Computed values

Calculations on a freestanding anatase (I41/amd) TiO2 (101) slab with 6 cation layers (dopants in the second cation layer: 1 Ba for Ti and 1 O vacancy in a bare 2×1 cell of 39 Å²) with r²SCAN+rVV10 (remark: not checked against measurements) yield a mean effective co-ordination number of barium of 8.1, a mean Ba–ligand bond length of 2.791 Å, an average Bader charge of Ba of 1.65 e, a nearest oxygen vacancy–barium distance of 0.61 Å and a mean bond-vector change far from the dopant atoms of 0.01 Å.